First-principles data

Crystal, Case, Functional, Remark, Result
"In-Ga-Zn oxide (amorphous, 2:3:1 metal atomic ratio)", "O atom (bonded to 1 In and 2 Ga at 1.86 to 2.20 Å), quenched sample no. 6, free of defects", LAK on r²SCAN geometries, such values missed their lab check; a learned potential made the glass, ¹⁷O quadrupolar coupling constant C_Q 5.40 MHz
amorphous ternary oxide containing indium and gallium in a mole ratio of 2 to 1, "O atom (bonded to 1 In and 2 Ga; 3.67 Å from the defect) at interstitial H (charge -1; as H on metal; nearest metals In at 1.9 Å, In at 2.3 Å, Ga at 3.0 Å, Ga at 3.1 Å and In at 3.2 Å)", r2SCAN, such values missed their lab check; a learned potential made the glass; usually not the lowest form at this charge, ¹⁷O quadrupolar coupling constant C_Q 5.18 MHz; electric field gradient asymmetry parameter 0.32
amorphous ternary oxide containing gallium and zinc in a mole ratio of 2 to 1, "O atom (neighbours Ga at 1.81 Å (which has 4 O), Zn at 1.90 Å (4 O), Zn at 1.90 Å (4 O); 3.13 Å from the defect) at an O vacancy (charge +2; the missing O was bonded to 2 Ga and 2 Zn; nearest metals Ga at 2.1 Å, Zn at 2.2 Å, Ga at 2.4 Å, Ga at 3.5 Å and Zn at 3.5 Å)", r2SCAN, such values missed their lab check; a learned potential made the glass; includes a lasting rearrangement of the glass, ¹⁷O quadrupolar coupling constant C_Q 3.98 MHz; electric field gradient asymmetry parameter 0.51
amorphous In2O3, "O atom (bonded to 3 In; to 4 In without the defect; 2.51 Å from the defect) at an O vacancy holding two H (charge +2; as one H on metal and a hydroxyl; the missing O was bonded to 4 In; nearest metals In at 2.0 Å, In at 2.3 Å, In at 2.4 Å, In at 2.9 Å and In at 4.0 Å)", LAK on r²SCAN geometries, such values missed their lab check; a learned potential made the glass, ¹⁷O quadrupolar coupling constant C_Q 4.54 MHz
amorphous Ga2O3, "O atom (bonded to 3 Ga at 1.80 to 1.95 Å), defect-free, quenched sample 7", r²SCAN with semicore states, "such values missed their lab check; a learned potential made the glass; the sign means little, as η is near 1", ¹⁷O quadrupolar coupling constant C_Q 4.81 MHz
amorphous In-Ga oxide (In:Ga = 1:2), "O atom (bonded to 1 In and 2 Ga at 1.85 to 2.09 Å), defect-free, quenched sample 7", LAK on r²SCAN geometries, such values missed their lab check; a learned potential made the glass, ¹⁷O quadrupolar coupling constant C_Q 5.63 MHz
amorphous ternary oxide containing indium and gallium in a mole ratio of 3 to 1, "O atom (bonded to 3 In and 1 Ga; to 2 In and 1 Ga without the defect; 3.90 Å from the defect) at an O vacancy (charge +2; the missing O was bonded to 3 In and 1 Ga; nearest metals In at 1.9 Å, In at 2.2 Å, Ga at 2.4 Å, In at 2.6 Å and In at 3.3 Å)", HSE06 on r²SCAN geometries, such values missed their lab check; a learned potential made the glass, ¹⁷O quadrupolar coupling constant C_Q -2.94 MHz
amorphous ternary oxide containing indium and zinc in a mole ratio of 1 to 1, "O atom (bonded to 2 In and 2 Zn; 3.04 Å from the defect) at an O vacancy with one H 2.0 Å away (charge -1; as H on metal; the missing O was bonded to 3 In and 1 Zn; the metals nearest to the vacant site are Zn at 1.5 Å, In at 2.0 Å, In at 2.3 Å, In at 2.8 Å and In at 3.0 Å)", LAK on r²SCAN geometries, "such values missed their lab check; a learned potential made the glass; it may ionize in a larger cell; metals trap two of the electrons, and in HSE06 such forms are almost never as stable as charge +1", ¹⁷O quadrupolar coupling constant C_Q 2.65 MHz
"In-Ga-Zn oxide (amorphous, 2:1:3 metal atomic ratio)", "O atom (bonded to 2 In and 2 Zn; 2.90 Å from the defect) at two interstitial H from a split H2 (charge 0; as one H on metal and a hydroxyl; the metals nearest to either H are Zn at 1.7 Å, Zn at 1.8 Å, Zn at 2.2 Å, In at 2.6 Å and In at 2.8 Å)", r2SCAN, such values missed their lab check; a learned potential made the glass, ¹⁷O quadrupolar coupling constant C_Q 1.19 MHz; electric field gradient asymmetry parameter 0.58
"In-Ga-Zn oxide (amorphous, 1:3:2 metal atomic ratio)", "O atom (bonded to 1 Ga and 2 Zn at 1.80 to 1.97 Å), quenched sample no. 8, free of defects", LAK on r²SCAN geometries, such values missed their lab check; a learned potential made the glass, ¹⁷O quadrupolar coupling constant C_Q 4.54 MHz
amorphous In-Zn oxide (In:Zn = 5:1), "O atom (bonded to 4 In; 2.95 Å from the defect) at an O vacancy holding two H (charge 0; as two H on metals; the missing O was bonded to 3 In; nearest metals In at 1.8 Å, In at 2.2 Å, In at 2.3 Å, In at 3.1 Å and In at 3.3 Å)", LAK on r²SCAN geometries, such values missed their lab check; a learned potential made the glass; includes a lasting rearrangement of the glass, ¹⁷O quadrupolar coupling constant C_Q 1.85 MHz
amorphous ternary oxide containing indium and zinc in a mole ratio of 1 to 5, "O atom (bonded to 4 Zn; 3.45 Å from the defect) at an O vacancy (charge +2; the missing O was bonded to 4 Zn; nearest metals Zn at 1.7 Å, Zn at 2.4 Å, Zn at 2.7 Å, Zn at 2.9 Å and In at 3.1 Å)", r2SCAN, such values missed their lab check; a learned potential made the glass; includes a lasting rearrangement of the glass, ¹⁷O quadrupolar coupling constant C_Q 1.67 MHz; electric field gradient asymmetry parameter 0.47